Computed values

According to vdW-DF3-opt1, LaY₂In₃ in P4/mmm, tetragonal has an electronic density of states near the Fermi level (within about 0.2 eV) of 0.550 states/eV per atom, a modulus of rigidity (Hill average) of 24.60 GPa, a Hill Young's modulus EH of 65.07 GPa, an elastic stiffness coefficient c11 of 71.56 GPa, an elastic stiffness coefficient c12 of 55.88 GPa and an elastic stiffness coefficient c13 of 54.28 GPa.